Computed values

| crystal | space group | method | CBM effective mass [mₑ] |
|---|---|---|---|
| calcium chromium tantalum oxide (Ca2CrTaO6) | P21/m | r²SCAN+U | 0.99 |
| thallium lead thulium chloride (TlPbTmCl6) | P-31c | r²SCAN+rVV10 | 1.50 |
| zirconium tin fluoride (ZrSnF6) | Fm-3m | r2SCAN | 1.60 |
| Fr2TaOCl5 | I4mm | r²SCAN+rVV10 | 1.90 |
| vanadium(IV) carbonate | P-1 | r²SCAN+U+rVV10 | 3.00 |
| dibismuth trisulfate | C2/c | r2SCAN | 1.20 |
| yttrium indium gallium bromide (YInGa2Br6) | R3 | r²SCAN+rVV10 | 2.00 |
| barium antimonide (BaSb) | P-6m2 | r²SCAN+rVV10 | 0.14 |